Computed values

[r2SCAN] Hf2Ni3AuAl2 (P3m1, no. 156): Hf 5d partial density of states at the Fermi level per eV per Hf atom = 0.37, Ni 3d partial density of states at the Fermi level per eV per Ni atom = 0.17, Au 5d partial density of states at the Fermi level per eV per Au atom = 0.041, Al 3p partial density of states at the Fermi level per eV per Al atom = 0.15